Calculations on a surface Si atom (bonded to 4 Ni and Si, and to C of the adsorbate; 0.1 Å above the adsorbate-free surface's top heavy atom; one of 2 alike) beside intact adsorbed hexafluorobutadiene on clean NiSi(010) slab (Miller indices referred to the Pnma cell with b shortest) (0.89 nm⁻² coverage) with r2SCAN+rVV10 (remark: the thin slab distorts; the surface is metastable, as it has a lower form; at best metastable, as a reacted form is lower) yield a shortest bond length Si-Ni of 2.27 Å, a longest bond length Si-Ni of 2.43 Å, a bond length Si-Si of 2.47 Å and a bond length Si-C (to the adsorbate) of 1.97 Å.